Simulation summary

r²SCAN+U predicts that CaNiF6 (space group R-3) has a theoretical minimum vertical gap between the valence and conduction bands of 2.75 eV.

r²SCAN+rVV10 predicts that monoclinic BiTeO3F (space group No. 4) has a static relative permittivity of 28.4.